Relaxed structures from a DFT study of Be on Ga's site at the perfect screw dislocation in GaAs (F-43m)

They can include metastable forms and reference structures, such as a clean host or a free molecule. Learned potentials proposed many of the starting structures, and made any amorphous part.

The defect in the dipole's cell (As288BeGa287), relaxed in r2SCAN:
576
Lattice="21.2493 -19.6576 2.0034 20.655 19.6576 -2.0062 0 0 16.0337" pbc="T T T"
Ga 30.113 10.222 -0.979
As 27.787 9.439 -0.766
Ga 13.838 6.894 -0.678
As 13.842 9.347 -0.743
As 25.472 6.181 -0.587
Ga 16.155 10.181 -0.592
Ga 23.126 10.259 -0.578
Ga 25.431 13.554 -0.599
As 18.51 6.125 -0.511
Ga 20.821 6.965 -0.501
As 20.811 9.421 -0.534
As 16.155 12.635 -0.546
As 23.115 12.717 -0.508
Ga 18.462 13.478 -0.464
Ga 18.538 3.672 -0.37
As 18.44 15.932 -0.307
Ga 20.736 16.787 -0.286
Ga 40.71 0.402 0.031
As 20.652 19.237 -0.021
Ga 33.77 0.297 0.115
Ga 5.783 0.484 0.114
As 25.709 -3.635 0.371
Ga 14.119 -2.955 0.381
Ga 28.032 -2.8 0.442
As 5.684 2.924 0.387
Ga 35.974 3.61 0.449
As 31.609 -0.715 0.533
As 33.671 2.748 0.621
Ga 7.999 3.7 0.621
As 11.85 -3.883 0.692
As 8.007 6.165 0.734
As 30.425 -6.937 0.845
Ga 11.811 -6.301 0.772
Ga 31.305 6.923 0.891
As 10.338 9.401 0.986
As 31.293 9.388 0.973
As 9.461 -6.977 1.116
Ga 10.327 6.943 1.064
Ga 28.963 3.697 1.247
As 28.976 6.152 1.175
Ga 12.678 10.146 1.237
Ga 32.759 -6.208 1.252
As 12.722 2.787 1.328
Ga 26.621 10.271 1.273
As 32.751 -3.77 1.352
As 15.015 6.092 1.373
Ga 24.304 6.994 1.428
As 17.324 9.379 1.429
As 24.298 9.452 1.408
As 26.617 12.735 1.356
Ga 7.037 -2.769 1.528
As 26.651 2.91 1.537
Ga 15.026 3.635 1.516
As 21.991 6.157 1.509
Ga 17.33 6.923 1.472
Ga 19.636 10.218 1.473
As 19.625 12.673 1.534
Ga 14.995 13.436 1.459
Ga 21.933 13.515 1.522
As 4.738 -3.642 1.586
Ga 22.013 3.702 1.642
Ga 35.043 -2.94 1.651
As 10.707 -0.567 1.66
As 19.709 2.853 1.667
As 21.898 15.969 1.689
Ga 12.94 0.371 1.915
Ga 26.737 0.47 1.888
As 17.499 -0.45 2.016
As 24.437 -0.384 1.96
Ga 2.275 0.439 2.008
Ga 19.793 0.404 1.955
As 35.014 -0.488 2.051
As 6.951 -0.333 2.099
Ga 37.289 0.367 2.083
As 20.001 -16.804 2.302
Ga 22.303 -15.951 2.312
As 22.212 -3.679 2.281
Ga 17.568 -2.903 2.271
Ga 24.519 -2.827 2.319
As 22.284 -13.495 2.448
As 19.93 -6.98 2.441
Ga 22.243 -6.135 2.443
As 15.267 -3.752 2.402
As 37.179 2.816 2.403
Ga 4.53 3.735 2.409
Ga 17.626 -12.741 2.498
Ga 24.595 -12.655 2.519
As 17.624 -10.281 2.546
As 24.597 -10.196 2.547
Ga 19.937 -9.439 2.494
Ga 15.278 -6.209 2.539
As 15.313 -13.582 2.598
As 26.923 -6.892 2.6
As 29.275 -3.604 2.597
Ga 10.608 -2.915 2.612
Ga 26.911 -9.348 2.678
As 9.171 3.014 2.723
Ga 32.461 3.582 2.737
Ga 12.966 -9.488 2.758
As 12.968 -7.035 2.772
Ga 29.256 -6.074 2.782
As 32.469 6.06 2.833
Ga 30.117 10.234 3.026
Ga 9.069 0.609 3.068
As 11.521 6.108 3.138
As 33.944 -7.075 3.25
Ga 8.29 -6.104 3.183
As 30.147 2.777 3.16
Ga 11.519 3.642 3.23
Ga 27.8 6.974 3.219
As 27.792 9.437 3.237
Ga 31.583 -2.882 3.34
Ga 13.843 6.906 3.345
As 13.84 9.36 3.289
As 8.312 -3.632 3.362
As 25.474 6.182 3.419
Ga 16.156 10.182 3.424
Ga 23.121 10.252 3.43
Ga 25.426 13.546 3.401
Ga 25.486 3.729 3.547
As 18.501 6.114 3.498
Ga 20.814 6.957 3.507
As 20.807 9.414 3.474
As 16.152 12.636 3.476
As 23.112 12.709 3.498
As 36.243 -3.771 3.62
As 16.213 2.814 3.58
Ga 18.525 3.658 3.638
Ga 18.459 13.479 3.553
Ga 38.533 -2.912 3.728
Ga 3.541 -2.833 3.651
Be 29.917 0.664 3.743
As 23.182 2.887 3.66
As 18.433 15.933 3.717
Ga 20.729 16.79 3.734
As 27.96 -0.319 3.93
Ga 23.253 0.436 3.922
As 38.502 -0.462 4.015
As 3.38 -0.393 3.998
As 20.969 -0.422 3.97
Ga 16.259 0.374 3.961
Ga 40.774 0.402 4.035
As 20.649 19.238 4.028
As 13.932 -0.481 4.066
Ga 5.647 0.442 4.079
Ga 33.897 0.358 4.12
As 23.477 -16.768 4.293
Ga 18.827 -15.993 4.34
As 18.737 -3.726 4.287
Ga 21.037 -2.872 4.252
Ga 18.761 -6.182 4.438
As 25.711 -3.628 4.384
Ga 14.074 -2.927 4.387
As 31.642 -0.548 4.388
As 5.706 2.911 4.398
As 18.807 -13.536 4.481
As 25.761 -13.469 4.53
Ga 21.116 -12.692 4.462
As 21.11 -10.234 4.5
Ga 23.424 -9.392 4.535
As 16.452 -7.025 4.528
As 23.419 -6.933 4.473
Ga 28.024 -2.766 4.462
Ga 35.991 3.63 4.466
Ga 14.136 -12.783 4.646
Ga 16.453 -9.483 4.566
Ga 25.737 -6.089 4.561
As 33.689 2.784 4.649
Ga 28.074 -12.646 4.7
As 14.141 -10.325 4.713
As 28.079 -10.194 4.705
As 11.742 -3.665 4.677
Ga 7.993 3.838 4.681
Ga 11.758 -6.152 4.771
As 7.986 6.26 4.758
Ga 30.407 -9.414 4.936
As 30.419 -6.96 4.851
Ga 31.29 6.922 4.888
As 10.339 9.418 4.997
As 31.289 9.387 4.974
As 9.452 -6.956 5.129
Ga 10.332 6.962 5.071
Ga 32.771 -6.287 5.219
Ga 28.973 3.661 5.222
As 28.969 6.131 5.181
As 32.807 -3.872 5.286
Ga 12.666 10.187 5.264
Ga 26.612 10.273 5.269
As 12.716 2.737 5.368
As 15.01 6.074 5.389
Ga 24.301 6.989 5.434
As 17.324 9.374 5.441
As 24.295 9.446 5.413
As 26.603 12.729 5.361
Ga 7.056 -2.809 5.503
As 26.645 2.908 5.549
Ga 15.024 3.61 5.538
As 21.988 6.155 5.515
Ga 17.327 6.915 5.484
Ga 19.637 10.216 5.483
As 19.63 12.673 5.545
Ga 14.98 13.445 5.476
Ga 21.94 13.519 5.531
As 4.743 -3.657 5.587
Ga 35.076 -2.965 5.63
Ga 22.011 3.7 5.647
Ga 9.031 0.559 5.678
As 19.707 2.851 5.671
As 21.909 15.975 5.698
Ga 26.676 0.46 5.842
Ga 19.784 0.401 5.925
As 17.5 -0.46 5.959
As 35.134 -0.516 5.996
As 6.824 -0.388 6.031
As 24.389 -0.389 5.964
Ga 12.844 0.331 6.13
Ga 2.282 0.44 6.066
Ga 37.373 0.368 6.057
As 20.011 -16.806 6.308
Ga 22.309 -15.956 6.318
As 22.203 -3.683 6.293
Ga 17.559 -2.909 6.263
Ga 24.507 -2.83 6.327
As 15.26 -3.761 6.381
As 37.194 2.808 6.404
Ga 4.528 3.734 6.394
As 22.289 -13.5 6.456
Ga 17.631 -12.733 6.508
Ga 24.598 -12.658 6.529
Ga 19.937 -9.437 6.505
As 19.927 -6.981 6.454
Ga 15.276 -6.216 6.533
Ga 22.239 -6.139 6.454
As 15.32 -13.569 6.617
As 17.624 -10.276 6.559
As 24.591 -10.204 6.555
As 26.903 -6.924 6.606
As 29.235 -3.657 6.591
Ga 12.96 -9.489 6.731
Ga 26.909 -9.38 6.681
As 12.959 -7.031 6.718
As 9.166 2.875 6.657
Ga 29.227 -6.111 6.783
Ga 10.606 -3.016 6.824
Ga 32.436 3.626 6.764
As 32.462 6.096 6.84
As 31.659 -0.616 6.924
Ga 30.11 10.227 7.031
As 10.691 -0.589 7.082
As 11.505 6.109 7.141
Ga 8.269 -6.113 7.201
Ga 31.58 -3.038 7.187
As 30.108 2.868 7.231
Ga 11.475 3.646 7.205
Ga 27.781 7 7.2
As 27.781 9.451 7.231
As 33.912 -7.022 7.291
Ga 13.834 6.904 7.35
As 13.835 9.362 7.294
As 8.27 -3.654 7.4
As 25.468 6.179 7.424
Ga 16.153 10.185 7.433
Ga 23.128 10.259 7.436
Ga 25.433 13.554 7.413
As 18.512 6.122 7.508
Ga 20.823 6.963 7.516
As 20.814 9.419 7.484
As 16.146 12.639 7.485
As 23.118 12.716 7.508
As 36.213 -3.764 7.646
As 16.239 2.815 7.596
Ga 18.538 3.67 7.647
Ga 25.486 3.724 7.562
Ga 18.455 13.479 7.56
Ga 38.506 -2.909 7.746
Ga 3.556 -2.825 7.656
As 23.175 2.888 7.669
As 18.425 15.933 7.724
Ga 20.724 16.785 7.739
As 27.749 -0.405 7.906
Ga 33.798 0.3 7.92
Ga 23.207 0.438 7.925
As 3.48 -0.381 8.023
As 20.917 -0.419 7.978
Ga 16.426 0.379 7.962
As 20.635 19.234 8.021
As 14.184 -0.503 8.051
As 38.437 -0.463 8.063
Ga 40.717 0.398 8.066
Ga 5.783 0.486 8.139
Ga 29.952 0.569 8.223
As 23.474 -16.765 8.308
Ga 18.835 -15.992 8.348
As 18.719 -3.719 8.294
Ga 21.021 -2.869 8.259
Ga 18.751 -6.176 8.448
As 25.686 -3.658 8.388
Ga 14.119 -2.954 8.396
As 5.685 2.927 8.408
As 18.809 -13.538 8.487
As 25.764 -13.468 8.543
Ga 21.117 -12.696 8.468
As 21.108 -10.241 8.508
Ga 23.42 -9.401 8.545
As 16.44 -7.014 8.538
As 23.409 -6.947 8.482
Ga 28 -2.817 8.478
Ga 35.966 3.601 8.456
Ga 16.446 -9.473 8.576
Ga 25.723 -6.109 8.57
As 33.659 2.729 8.62
Ga 8 3.704 8.641
Ga 14.13 -12.751 8.655
Ga 28.07 -12.625 8.745
As 14.126 -10.286 8.72
As 28.076 -10.177 8.732
As 11.851 -3.882 8.707
Ga 11.811 -6.299 8.787
As 8.008 6.171 8.754
As 30.404 -6.943 8.861
Ga 31.292 6.954 8.903
Ga 30.409 -9.402 8.952
As 10.335 9.415 9.007
As 31.294 9.412 8.988
As 9.46 -6.973 9.128
Ga 10.328 6.953 9.084
Ga 32.712 -6.144 9.241
Ga 28.956 3.828 9.22
As 28.943 6.252 9.186
As 32.687 -3.678 9.332
As 12.724 2.788 9.346
Ga 12.657 10.212 9.253
Ga 26.62 10.279 9.28
As 15.018 6.092 9.391
Ga 24.306 6.998 9.439
As 17.326 9.38 9.448
As 24.3 9.454 9.422
As 26.619 12.74 9.367
Ga 7.04 -2.768 9.544
As 26.665 2.903 9.548
Ga 15.028 3.634 9.534
As 21.993 6.157 9.526
Ga 17.333 6.924 9.49
Ga 19.639 10.217 9.49
Ga 14.968 13.471 9.475
Ga 21.935 13.514 9.539
As 4.74 -3.642 9.602
Ga 35.012 -2.922 9.634
As 19.626 12.672 9.551
As 10.71 -0.566 9.676
As 19.708 2.852 9.685
Ga 22.011 3.701 9.659
As 21.897 15.967 9.707
Ga 12.944 0.371 9.932
Ga 26.604 0.43 9.872
As 17.494 -0.452 10.034
As 34.851 -0.489 10.001
As 24.33 -0.394 9.969
Ga 2.262 0.437 10.039
Ga 19.783 0.404 9.975
As 6.956 -0.332 10.117
Ga 37.174 0.357 10.065
As 20.004 -16.807 10.322
Ga 22.306 -15.953 10.332
As 22.194 -3.689 10.296
Ga 17.568 -2.904 10.288
Ga 24.495 -2.833 10.33
As 15.267 -3.75 10.418
As 37.158 2.806 10.412
Ga 4.529 3.735 10.429
As 22.283 -13.498 10.467
Ga 17.623 -12.747 10.512
Ga 24.594 -12.658 10.538
Ga 19.933 -9.445 10.511
As 19.923 -6.987 10.459
Ga 22.233 -6.143 10.461
As 15.309 -13.588 10.61
As 17.62 -10.286 10.562
As 24.593 -10.2 10.565
As 26.909 -6.9 10.619
Ga 15.28 -6.205 10.556
As 29.255 -3.615 10.598
Ga 10.611 -2.913 10.628
Ga 26.906 -9.353 10.697
Ga 30.11 0.577 10.731
As 9.173 3.016 10.741
Ga 32.469 3.644 10.741
Ga 12.968 -9.477 10.774
As 12.97 -7.026 10.788
Ga 29.235 -6.074 10.799
As 32.482 6.108 10.837
Ga 30.119 10.247 11.045
Ga 9.074 0.61 11.086
Ga 8.292 -6.102 11.198
As 30.125 2.99 11.158
Ga 11.521 3.647 11.246
As 11.522 6.114 11.153
Ga 27.78 7.028 11.237
As 33.897 -6.986 11.271
Ga 31.534 -2.772 11.327
As 13.835 9.381 11.288
As 27.785 9.476 11.259
As 8.315 -3.63 11.377
As 25.471 6.191 11.434
Ga 13.841 6.921 11.352
Ga 16.152 10.198 11.435
Ga 23.126 10.252 11.447
Ga 25.431 13.541 11.419
Ga 25.488 3.734 11.532
As 18.506 6.113 11.515
Ga 20.819 6.957 11.524
As 20.811 9.413 11.491
As 16.143 12.653 11.482
As 23.115 12.707 11.514
As 36.186 -3.735 11.64
As 16.217 2.812 11.598
Ga 18.453 13.488 11.563
Ga 38.488 -2.901 11.745
Ga 3.542 -2.837 11.668
As 23.183 2.892 11.678
Ga 18.528 3.657 11.657
As 18.419 15.942 11.722
Ga 20.718 16.79 11.744
As 27.927 -0.301 11.83
As 38.388 -0.452 12.032
As 3.382 -0.396 12.017
As 20.951 -0.421 11.999
Ga 16.264 0.373 11.983
Ga 23.225 0.441 11.952
As 20.627 19.24 12.025
As 13.935 -0.479 12.085
Ga 33.677 0.279 12.131
Ga 5.648 0.441 12.096
Ga 40.694 0.397 12.054
As 23.475 -16.77 12.315
As 18.736 -3.724 12.307
Ga 21.035 -2.871 12.272
Ga 18.812 -16.004 12.353
As 25.699 -3.627 12.392
Ga 14.078 -2.924 12.406
Ga 27.999 -2.728 12.435
As 31.431 -0.567 12.362
As 5.706 2.91 12.416
As 18.799 -13.545 12.496
As 25.762 -13.467 12.549
Ga 21.11 -12.697 12.479
As 21.106 -10.239 12.518
As 16.454 -7.019 12.546
As 23.416 -6.935 12.49
Ga 18.762 -6.179 12.457
Ga 35.967 3.614 12.474
Ga 16.459 -9.475 12.583
Ga 23.421 -9.394 12.553
Ga 25.733 -6.086 12.58
As 33.668 2.75 12.628
Ga 14.149 -12.761 12.657
Ga 28.075 -12.639 12.719
As 14.149 -10.308 12.728
As 28.082 -10.185 12.724
As 11.744 -3.66 12.695
Ga 7.994 3.839 12.699
Ga 11.761 -6.146 12.789
As 7.987 6.262 12.774
As 30.418 -6.935 12.869
Ga 31.302 6.938 12.906
Ga 30.407 -9.392 12.957
As 10.34 9.425 13.011
As 31.295 9.4 12.993
As 9.454 -6.946 13.148
Ga 10.332 6.967 13.087
Ga 28.942 3.751 13.201
As 28.963 6.197 13.193
Ga 32.742 -6.169 13.268
Ga 12.668 10.197 13.267
Ga 26.613 10.274 13.304
As 32.729 -3.727 13.353
As 12.717 2.737 13.384
As 15.012 6.075 13.394
As 17.324 9.377 13.449
As 24.296 9.447 13.435
As 26.604 12.73 13.388
Ga 7.059 -2.811 13.518
As 26.647 2.932 13.548
Ga 15.025 3.61 13.55
As 21.991 6.156 13.536
Ga 17.327 6.918 13.496
Ga 24.304 6.991 13.451
Ga 19.638 10.218 13.495
Ga 14.98 13.462 13.488
Ga 21.941 13.519 13.544
As 4.747 -3.661 13.603
As 19.63 12.675 13.552
Ga 35.025 -2.921 13.67
Ga 9.035 0.558 13.691
As 19.711 2.852 13.692
Ga 22.015 3.702 13.665
As 21.909 15.975 13.705
Ga 26.711 0.483 13.793
As 17.504 -0.457 13.986
As 6.828 -0.39 14.045
As 24.419 -0.377 13.967
Ga 19.79 0.403 13.96
As 34.955 -0.482 14.066
Ga 12.844 0.33 14.148
Ga 2.267 0.439 14.073
Ga 37.238 0.36 14.098
As 19.992 -16.809 14.326
Ga 22.297 -15.961 14.335
As 22.211 -3.677 14.312
Ga 17.563 -2.906 14.285
Ga 24.515 -2.82 14.339
As 15.263 -3.757 14.4
As 37.17 2.809 14.423
Ga 4.525 3.733 14.409
As 22.285 -13.502 14.472
Ga 17.625 -12.74 14.524
Ga 24.596 -12.655 14.546
Ga 19.937 -9.437 14.523
As 19.93 -6.979 14.472
Ga 22.242 -6.134 14.472
As 15.313 -13.579 14.628
As 17.624 -10.279 14.576
As 24.595 -10.198 14.572
As 26.921 -6.903 14.623
Ga 15.279 -6.212 14.551
As 29.261 -3.602 14.587
Ga 12.966 -9.48 14.748
Ga 26.915 -9.364 14.699
As 12.962 -7.025 14.736
As 9.166 2.873 14.672
Ga 32.517 3.625 14.732
Ga 29.247 -6.064 14.803
Ga 10.607 -3.015 14.842
As 32.478 6.094 14.852
As 10.69 -0.589 15.1
Ga 8.27 -6.112 15.222
As 30.15 2.961 15.151
Ga 11.475 3.645 15.22
As 11.506 6.107 15.154
Ga 27.793 6.983 15.246
As 33.917 -7.012 15.291
Ga 31.555 -2.844 15.332
As 8.27 -3.654 15.419
Ga 30.015 0.582 15.469
As 16.239 2.818 15.612
Ga 25.485 3.728 15.563
As 36.21 -3.745 15.659
Ga 3.558 -2.827 15.668
As 23.182 2.888 15.688
Ga 38.505 -2.903 15.759
As 27.821 -0.366 15.882
As 3.481 -0.382 16.025
As 20.956 -0.412 16.005
Ga 16.423 0.381 15.982
Ga 23.262 0.438 15.953
As 14.183 -0.503 16.07
As 38.428 -0.455 16.057
As 23.468 -16.767 16.322
As 18.728 -3.714 16.313
Ga 21.032 -2.863 16.279
Ga 18.817 -15.997 16.365
As 18.804 -13.54 16.504
Ga 21.114 -12.696 16.484
As 21.111 -10.238 16.525
As 23.421 -6.936 16.498
Ga 18.756 -6.172 16.465
As 25.763 -13.468 16.558
Ga 16.451 -9.47 16.592
Ga 23.425 -9.394 16.561
As 16.444 -7.011 16.556
Ga 25.739 -6.094 16.584
Ga 14.141 -12.747 16.669
As 14.131 -10.283 16.737
As 28.079 -10.175 16.748
Ga 28.07 -12.624 16.761
Ga 30.41 -9.397 16.967
